| formula | space group | system | theory | remark | theoretical band gap [eV] | expt. |
|---|---|---|---|---|---|---|
| CdSn5O6 | Cm | -0.75% uniaxial strain along [100] | HSE06+D3(BJ) | - | 1.04 | - |
| cubic GeTe | Fm-3m | - | PBE0 | doubtful: the step to a band edge, which was taken from another method's bands, may not hold here | 0.85 | GeTe (R3m): optical gap 0.8 eV (crystalline, approximate absorption edge, probably Burstein-shifted above the true gap) |
| ordered SnS0.125Se0.5Te0.375 | Pm | - | HSE06 | - | 0.92 | - |
| MgCr4O8 | F-43m | no spin | LAK | - | 0.00 | - |